Calculated properties

* IrNiGe$_2$ [Pmc2$_1$]: r²SCAN (remark: doubtful: it includes the strain energy of another functional's geometry) formation energy from the elements -0.30 eV/atom
* PbSn [F222]: PET-OMat-S (machine-learned potential) formation energy from the elements 0.08 eV/atom
* Hg2AsBr [R3m]: PBEsol+D3(BJ) (remark: doubtful: it includes the strain energy of another functional's geometry) formation energy from the elements -0.12 eV/atom
* CoAgCu$_6$ [P4/mmm]: SevenNet-0 (machine-learned potential) formation energy from the elements 0.12 eV/atom
* Ta3Ni2Zn [Fd-3m]: GGA-PBE formation energy from the elements -0.11 eV/atom
* HfVO$_4$ [P2$_1$], ferromagnetic: LDA (remark: doubtful: it includes the strain energy of another functional's geometry) formation energy from the elements -3.32 eV/atom
* SrIr$_2$ [Fd$\bar{3}$m]: SCAN (remark: doubtful: it includes the strain energy of another functional's geometry) formation energy from the elements -0.28 eV/atom
* Hf2TiNb2N5 [I4mm]: r²SCAN (remark: doubtful: it includes the strain energy of another functional's geometry) formation energy from the elements -1.61 eV/atom
* Li$_2$PbGeS$_4$ [C2/m]: LAK (remark: doubtful: it includes the strain energy of another functional's geometry) formation energy from the elements -0.78 eV/atom
* GaYN$_2$ [P3m1]: LDA formation energy from the elements -1.09 eV/atom
* SbInS$_2$Te [Imm2]: GGA-PBEsol (remark: doubtful: it includes the strain energy of another functional's geometry) formation energy from the elements -0.15 eV/atom
* Tl$_3$ZnCl$_5$ [I4/mcm]: GGA-PBE (remark: doubtful: it includes the strain energy of another functional's geometry) formation energy from the elements -1.09 eV/atom
* Te$_4$Se$_5$ [P1], P1 configuration, 89% heteroatomic pairs: PBE+D3 (remark: doubtful: it includes the strain energy of another functional's geometry) formation energy from the elements 0.01 eV/atom
* Cd7S2Se5 [Immm], Immm order with 48% unlike pairs: PET-MAD-S 1.6 (machine-learned potential) formation energy from the elements -0.68 eV/atom
* Cd3ZnSe4 [R-3m]: GGA-PBEsol formation energy from the elements -0.45 eV/atom
* V$_4$P [Pm$\bar{3}$m]: GGA-PBE (remark: doubtful) formation energy from the elements 0.37 eV/atom